Simulation summary

r2SCAN gives Co at the Σ3(111)[11̄0] coherent twin boundary in fcc Ir (dopant on Ir site, 3.12 dopant atoms/nm²) a nearest-neighbor Co-Ir distance (shortest) of 2.69 Å, a Q_Bader of solute Co of 0.59 e, an increase in normal expansion over the pure, solute-free grain boundary of -0.05 Å and a m_Co, magnetic moment of the Co solute of 2.03 μ_B.